First-principles data

bare Ru(0001) surface, B atom (in BCl2; bonded to 2 Cl, and to 3 Ru of the surface) of the adsorbed product of the step BCl3 → BCl2* + Cl*, surface concentration Γ = 0.99 nm⁻² | RPBE ΔSCF on r2SCAN+rVV10 geometries (remark: not checked against measurements; the product may have lower forms) | XPS chemical shift of B 1s vs. B bonded to 3 Cl in BCl3(g) (adsorbate-free surface work function added): -4.70 eV
HfZrO4 (space group Cmmm), Ga on Hf's site | r2SCAN (remark: this charge state isn't settled) | Ga local moment for q = +2 (PAW sphere): -0.01 Bohr magnetons | Ga local moment for q = -2 (PAW sphere): 0.16 Bohr magnetons
amorphous multicomponent oxide with In, Ga and Zn cations in a mole ratio of 2:1:2, O atom (bonded to 2 Ga and 1 Zn; to 1 In and 2 Ga without the defect; 3.17 Å from the defect) at an O vacancy holding two H (charge 0; as two H on metals; the missing O was bonded to 2 In and 2 Zn; nearest metals In at 2.2 Å, In at 2.2 Å, Zn at 2.6 Å, Zn at 3.1 Å and In at 3.7 Å) | r2SCAN (remark: not checked against measurements; a learned potential made the glass; with the core hole its sign may differ) | initial-state oxygen 1s core-electron binding energy minus its mean value in the film without defects: -0.54 eV | initial-state O 1s core-level binding energy shift relative to the same atom in the defect-free structure: -0.55 eV
bcc Mo(110) / L12 Al3Zr(111) junction, lowest layer listed first, 12 and 3 surface cells matched, strain within 2.9%, close-packed rows parallel | PBEsol (remark: the same calculation in r2SCAN missed its lab check; an idealized interface) | work of adhesion between lower molybdenum and upper Al3Zr: 3.89 J m⁻²
tetragonal (P42/nmc) ZrO2 with Ni on 3.12% of the cation sites and compensating vacancies on 1.56% of the O sites, stress-free, one quasi-random Zr31NiO63 cell | PBEsol (remark: the same calculation in r2SCAN+rVV10 missed its lab check) | energy above the polar orthorhombic phase (Pca2_1): 18.3 meV per formula unit
amorphous Si3N4 with 4.3 NH2 and 4.3 NH per nm², carrying the product of Mo(C6H6)2 → Mo(C6H6)* + C6H6, reaction Mo(C6H6)* + H2 → MoH(C6H6·H)*, 1.16 nm² of surface per supercell | rev-vdW-DF2//r2SCAN+rVV10 (remark: not checked against measurements; its edge-sharing tetrahedra may be unusually reactive; its electronic state is in doubt; one patch of a glass that a learned potential made; the precursor's own reaction is doubtful; the slab has a lower form) | ΔE_rxn (separated reactants → adsorbed products, surface annealed): 0.47 eV
a Ge dangling bond (backed by three Ge) near the interface of GeO2 on Ge(111), 1.0 Å into the Ge from interface 1, Fermi level at the VBM of Ge, against H2 molecules | r2SCAN (remark: one site in one model; not checked against measurements) | formation energy relative to the H-passivated site (q = +1): 1.17 eV | formation energy relative to the H-passivated site (q = 0): 0.74 eV | formation energy relative to the H-passivated site (q = -1): 0.68 eV
a-InGaZnO4 (cooling rate 270 K/ps), O atom (of a hydroxyl; neighbours Ga at 1.85 Å (which has 4 O), Zn at 1.99 Å (4 O); H at 0.975 Å; 0.98 Å from the defect) at an O vacancy holding two H (charge +2; as one H on metal and a hydroxyl; the missing O was bonded to 1 In, 1 Ga and 2 Zn; nearest metals Ga at 1.8 Å, In at 2.1 Å, Zn at 2.4 Å, Zn at 2.5 Å and In at 3.5 Å) | r2SCAN (remark: such values missed their lab check; a learned potential made the glass) | nuclear quadrupole coupling constant C_Q of ¹⁷O: -6.17 MHz | EFG asymmetry parameter η: 0.49
amorphous multicomponent oxide with In, Ga and Zn cations in a mole ratio of 3:1:1, Zn atom (bonded to 4 O; 3.53 Å from the defect) at interstitial H (charge -1; as H on metal; nearest metals In at 1.8 Å, Ga at 1.9 Å, In at 2.8 Å, In at 3.0 Å and In at 3.2 Å) | r2SCAN (remark: such values missed their lab check; a learned potential made the glass; usually not the lowest form at this charge) | ⁶⁷Zn NQCC (C_Q): 36.6 MHz | EFG asymmetry parameter η: 0.46
bare monoclinic HfO2(-111), C atom (in C5HF6O2; bonded to O and 2 C; one of 2 alike) of reacted hexafluoroacetylacetone (enol) (split into C5HF6O2 (on Hf) and H (on O)), coverage 0.76 per nm² | r2SCAN on r2SCAN+rVV10 geometries (remark: other products may be lower) | Bader charge on C in the ground state: 0.89 e
CoCp(CO)2 adsorbed on Si(100)-(2×1), with one NH2 and one H on each dimer, and every NH2 on the same side of the row, not dissociated, surface concentration 0.85E14 cm-2 | ωB97M-V//r2SCAN+rVV10 (remark: not checked against measurements) | adsorption energy (negative if bound): -0.60 eV
a-SiO2 with an OH site density of 4.1 sites/nm², reaction [CHO2]* + MoCl5 → Cl* + [CHO2]MoCl4 at a full inhibitor layer of HCOOH (bound by HCOOH + OH* → CHO2* + H2O; 4.1 per nm²), 1.45 nm² surface unit cell, gas-phase pressure of 10 Pa | transition-state theory on rev-vdW-DF2//r2SCAN+rVV10 (remark: not checked against measurements; an unconfirmed saddle; one patch of a glass that a learned potential made; the slab has a lower form; with estimated vibrations) | log₁₀ of the net reaction rate per surface site (s⁻¹) at 250 °C, side reactions ignored: -4.5 | log₁₀ of the net reaction rate per surface site (s⁻¹) at 400 °C, side reactions ignored: -3.7 | log₁₀ of the net reaction rate per surface site (s⁻¹) at 550 °C, side reactions ignored: -3.1
Cl in place of one Si atom 3.0 Å below the Co/Si-terminated CoSi(100) surface | RPBE on rescaled rev-vdW-DF2 geometries (remark: the same calculation in rev-vdW-DF2 missed its lab check on pure metals; reference state: run without spin, though it may be magnetic) | segregation energy relative to the equivalent site 4.4 Å below the surface (negative if this site is favored): -0.31 eV
niobium(II) sulfide (space group P-6m2), geometry optimized at the r²SCAN level | LAK + Boltzmann transport with a constant relaxation time (remark: the same calculation in r2SCAN missed its lab check on Hall coefficients for a constant mean free path) | initial slope dρ_H/dB of the ordinary Hall resistivity for B ∥ a at 295 K (negative if electron-like): -0.784 ×10⁻¹⁰ m³/C | low-field ordinary Hall coeff. (295 K, B ∥ c, n-type negative): -2.02 ×10⁻¹⁰ m³/C | ordinary Hall coefficient R0 in the weak-field limit at 295 K, averaged over directions (negative for electron-like carriers): -1.19 ×10⁻¹⁰ m³/C
the first transition state in the aqueous cleavage of the Si-C bond of Si(OH)3-CH3 (a cluster model of a low-k organosilicate) by water, 3 further explicit waters, in pure water, associative path; at this point: Si-O forms and 2 H transfers | B3LYP-D4/C-PCM | length of the Si–C bond to the leaving group: 1.880 Å | imaginary frequency magnitude: 714 cm-1 | interatomic distance r(Si-O) for the developing bond: 1.856 Å | ∠(incoming group···central atom–leaving group): 91 °
O vacancy with added 2 F near the interface of SiO2 on the polar faces of GaN, 0.7 Å deep in a-SiO2 on Ga-face GaN (0001), interface 1 | r2SCAN (remark: one site in one model; not checked against measurements) | binding energy of 2 F relative to free atoms (positive = bound), in charge state 0 before and after: 11.23 eV | binding energy (positive if bound) relative to 2 free F atoms (Fermi level at the VBM of GaN): 8.88 eV | binding energy (positive if bound) relative to 2 free F atoms (Fermi level at mid-gap of GaN): 11.23 eV | binding energy (positive if bound) relative to 2 free F atoms (Fermi level at the CBM of GaN): 11.23 eV
P21/c monoclinic phase of HfO2 with Gd dopants at 6.25% of cation sites and charge-neutralizing O vacancies at 1.56% of sites, on a (111) polar-phase template at +1% epitaxial strain, in its own energetically favored orientation, one Hf30Gd2O63 quasirandom configuration | HSE06 on r2SCAN+rVV10 geometries (remark: not checked against measurements; the monoclinic phase is strongly distorted; 4f levels left out) | computed E_gap (counting any defect levels): 5.59 eV
a-Al2O3 with an OH site density of 7.2 sites/nm², reaction SiMe(NMe2)3 → SiMe(NMe2)2* + NMe2* (SiMe(NMe2)3 = tris(dimethylamino)(methyl)silane), 1.11 nm² surface unit cell, gas-phase pressure of 10 Pa | transition-state theory on optB88-vdW//r2SCAN+rVV10 (remark: r2SCAN+rVV10 missed its lab check on sticking probabilities; a lower path may exist; one patch of a glass that a learned potential made; the slab has a lower form; with estimated vibrations) | log10 of the surface reaction rate constant relative to the adsorbed state, k in s⁻¹, T = 250 °C: -4.8
gas-phase reaction [Sr(Me-amd)2]2 → 2 Sr(Me-amd)2, Me-amd: N,N'-dimethylacetamidinato | PBE0-D3(BJ) (remark: not checked against measurements) | dissociation enthalpy (T = 298 K): 184.9 kJ/mol | reaction entropy at 298 K and 1 bar: 183 J/(mol K)
surface reaction CH3C(a) → CH2C(a) + H(a) on the Si termination of HfSi(210) (unit cell axes b < c < a) | optB88-vdW//rev-vdW-DF2 (remark: not checked against measurements) | ΔE of reaction with adsorbates at infinite separation: 0.21 eV
reaction Si3H8* + Cl* → SiH3SiH2SiH2* + HCl* on Si-terminated CoSi2(111) | harmonic transition-state theory on r2SCAN+rVV10//rev-vdW-DF2 (remark: the same calculation in rev-vdW-DF2 missed its lab check on barriers; a pose with a barely broken bond is lower; a lower path, on which other bonds change too, may exist; DFT didn't follow the whole path) | log10 of the reverse rate coefficient in s⁻¹ per surface site at 300 °C, for unit coverages of the reacting species: 5.5
Cu3Au-type TiIr3, geometry optimized at the r²SCAN level | HSE06 + Boltzmann transport with a constant relaxation time (remark: the same calculation in r2SCAN missed its lab check on Hall coefficients for a constant mean free path) | ordinary Hall coefficient for ωcτ ≪ 1 at 295 K (RH < 0 for electrons): 2.59 ×10⁻¹⁰ m³/C
isolated Mn⁰–Rh⁰ atom pair, lowest-energy state found, zero impact parameter, as a function of c.m. collision energy | scalar-relativistic CCSD(T) (remark: not checked against measurements) | closest-approach distance at 3000 eV: 0.4201 Å
gaseous RuMeCl3, name: trichloro(methyl)ruthenium | ωB97M-V//ωB97X-D3(BJ) (remark: a ground state's spin is unsure) | Ru 4d weight in the hole orbital created by vertical ionization: 65 % | Cl 3p weight in the hole orbital created by vertical ionization: 32 % | RMS radius of the orbital vacated by vertical ionization: 1.6 Å
amorphous In-Ga-Zn oxide (In:Ga:Zn = 1:1:4), Zn atom (bonded to 4 O; 3.51 Å from the defect) at interstitial H (charge -1; as H on metal; nearest metals Zn at 1.6 Å, Zn at 1.8 Å, In at 2.9 Å, Zn at 3.0 Å and In at 3.3 Å) | HSE06 on r2SCAN geometries (remark: such values missed their lab check; a learned potential made the glass; usually not the lowest form at this charge) | ⁶⁷Zn NQCC (C_Q): 20.1 MHz
the gas-phase abstraction RhF6 + SiH3 → RhF5 + SiH3F | ωB97M-V//ωB97X-D3(BJ) (remark: this method missed its lab check on transition metals' reaction enthalpies) | reaction enthalpy ΔHr (298 K): -481.8 kJ/mol | reaction Gibbs energy ΔrG at 100 °C and 1 bar: -491.8 kJ/mol | reaction Gibbs energy ΔrG at 200 °C and 1 bar: -494.1 kJ/mol | reaction Gibbs energy ΔrG at 300 °C and 1 bar: -496.3 kJ/mol | reaction Gibbs energy ΔrG at 400 °C and 1 bar: -498.4 kJ/mol
NH2 adsorbate on the clean (0001) surface of titanium, not dissociated, surface concentration 0.84E14 cm-2 | RPBE (remark: the slab's magnetism is unchecked; at best metastable, as a reacted form is lower in r2SCAN+rVV10) | shortest N-Ti bond length between adsorbate and surface: 2.17 Å
aqueous cleavage of the Si-N bond of Si(NH2)3-NHSiH3 (a cluster model of silicon nitride) by NH2OH (by its O), 3 additional explicit water molecules, 1 M etchant, associative mechanism | ωB97M-V/SMD//B3LYP-D4 (remark: this method missed its lab check) | G(reactant complex) − G(separated reactants) at 25 °C: 14.9 kJ/mol | Gibbs free energy of the first transition state (Si-O bond formation and H transfer) relative to the separated reactants at 25 °C: 71.0 kJ/mol | free energy of intermediate 1 (adduct) at 25 °C with respect to the separated reactants: 0.8 kJ/mol | Gibbs free energy change from the separated reactants to the second intermediate, an adduct, at 25 °C: 54.8 kJ/mol | Gibbs free energy change from the isolated reactants to the third transition state (coupled Si-N cleavage and H transfer) at 25 °C: 60.5 kJ/mol | free energy of the product complex with respect to the isolated reactants at 25 °C: -24.9 kJ/mol
phosphosilicate glass (PSG) with P:Si = 1:8 (Si32P4O74 model), one HF molecule | transition-state theory on r2SCAN on r2SCAN+rVV10 geometries (remark: not checked against measurements; the glass is a bond-switching model; may hold only below about 10^-1 Pa; uncertain by an order of magnitude or more; a real film may be far more permeable; in some cells a lower path may be missing) | decadic logarithm of the gas permeability coefficient in mol/(m s Pa), low-concentration limit, 25 °C, median of 5 model cells: -16.6
calcium and molybdenum co-doped HfO2, monoclinic P21/c polymorph, 6.25% and 6.25% of cation sites respectively, 0 GPa, Hf28Ca2Mo2O64 quasirandom supercell, single configuration | HSE06 on r2SCAN+rVV10 geometries (remark: not checked against measurements) | computed E_gap (counting any defect levels): 3.00 eV
diamond-cubic Ge (space group Fd-3m), Bi on Ge's site, charge +1, no free-carrier scattering, 1e20 defects/cm³ | r2SCAN + T-matrix and Boltzmann transport (remark: this method missed its lab check on dopants that give free carriers) | lattice thermal conductivity (T = 300 K, boundary mean free path Λb = 20 nm): 6.86 W/m·K | lattice thermal conductivity (T = 300 K, boundary mean free path Λb = 100 nm): 13.0 W/m·K | lattice thermal conductivity (T = 300 K, boundary mean free path Λb = 1000 nm): 20.8 W/m·K
GaF3 (amorphous), reaction Ga(acac)2* + F* + Sn(acac)2(g) → Ga(acac)3* + SnF(acac)(g) at a top Ga atom (originally bonded to 5 F), periodic surface cell, 1.39 nm² in area | r2SCAN+rVV10 (remark: not checked against measurements; a state may be metastable; crowded by its periodic images; one site of one small amorphous model) | energy of reaction for ligand uptake: -0.01 eV